First-principles data

r²SCAN+rVV10 run on supported 5-atom Au cluster on hydroxylated m-HfO₂(1̄11) bearing 2.3 terminal and 2.3 bridging OH groups per square nanometre, most favorable lying-down configuration finished: shortest Au-Au bond length in the cluster = 2.57 angstrom, shortest adsorbate–O(surface) distance = 2.23 angstrom, total Bader charge of the cluster = -0.18 e, m_s of the cluster (Hirshfeld, net) = 0.8 Bohr magnetons, cluster–support adhesion energy, E_adh (gas-phase cluster fixed in the adsorbed geometry as reference, positive for binding) = 3.85 eV